r²SCAN predicts that LaPdAuSn (P-6m2) has a formation energy of -0.8 eV/atom. r²SCAN+U predicts that CuFeP2O8 (P21/m, monoclinic) has a formation energy of -1.9 eV/atom. r²SCAN+rVV10 gives Ac6MgGe2S14 (P3) a formation energy of -2.0 eV/atom. r²SCAN predicts that Ga3Sr3Si2 (Cmcm, orthorhombic) has a formation energy of -0.5 eV/atom. r²SCAN gives Eu6SeO12 (R-3) a formation energy of -2.7 eV/atom. r²SCAN predicts that Pd7ZrSb2 (I4/mmm, tetragonal) has a formation energy of -0.6 eV/atom. r²SCAN gives CuZr6Sb2 (P-62m, hexagonal) a formation energy of -0.6 eV/atom. r²SCAN gives IrLa2Si3 (Fmmm, orthorhombic) a formation energy of -1.0 eV/atom. r²SCAN gives LaSe2O6 (C2/c, monoclinic) a formation energy of -1.6 eV/atom. r²SCAN predicts that La2NH3 (C2/m) has a formation energy of -1.0 eV/atom. r²SCAN predicts that Li8NaNSe3 (Pm-3m, cubic) has a formation energy of -1.1 eV/atom. r²SCAN+U+rVV10 gives Mn2ZnCl6 (C2/c, monoclinic) a formation energy of -1.5 eV/atom. r²SCAN predicts that SrNi6Zn6 (Immm) has a formation energy of -0.2 eV/atom. r²SCAN predicts that Pd2Ir2La3Ge4 (Immm, orthorhombic) has a formation energy of -1.0 eV/atom. r²SCAN gives Co5TmP3 (Pnma, orthorhombic) a formation energy of -0.8 eV/atom. r²SCAN gives NiSr8Ba6 (R-3, rhombohedral) a formation energy of 0.0 eV/atom. r²SCAN+U gives PaNi2O6 (C2/m, monoclinic) a formation energy of -2.0 eV/atom. r²SCAN+rVV10 gives FrAuPaTe3 (Cmcm) a formation energy of -1.0 eV/atom. r²SCAN gives PaSr6O8 (Fm-3m, cubic) a formation energy of -3.1 eV/atom. r²SCAN predicts that MgBaSiS4 (P21/m, monoclinic) has a formation energy of -1.5 eV/atom. r²SCAN+U gives Co2HTeO6 (P1) a formation energy of -1.2 eV/atom. r²SCAN predicts that CoV2Ti8 (C2/m, monoclinic) has a formation energy of 0.0 eV/atom. r²SCAN predicts that Ca2RhSnGe (C2/m) has a formation energy of -0.8 eV/atom. r²SCAN predicts that Ba12SrCa3Ru8O36 (P-3m1) has a formation energy of -2.4 eV/atom. r²SCAN gives GaSc4O (Cmcm, orthorhombic) a formation energy of -1.3 eV/atom. r²SCAN+rVV10 gives HgPdS2 (C2/c) a formation energy of -0.3 eV/atom. r²SCAN gives TiBaSi2O7 (C2, monoclinic) a formation energy of -3.1 eV/atom. r²SCAN predicts that YCu2GaAl (P4/nmm) has a formation energy of -0.5 eV/atom. r²SCAN gives IrPd3Pt12 (P4/mmm) a formation energy of 0.0 eV/atom. r²SCAN predicts that Sc4TiAl (Cmmm) has a formation energy of -0.1 eV/atom. r²SCAN predicts that Cr5NaSe8 (C2/m, monoclinic) has a formation energy of -0.9 eV/atom. r²SCAN gives AlScLa (P4/nmm, tetragonal) a formation energy of -0.3 eV/atom.